Calculated properties

formula & symmetry & method & shear modulus [GPa] & Young's modulus [GPa] \\
\hline
CuBe4BTe6 & C222 & r2SCAN+rVV10 & 44 & 108 \\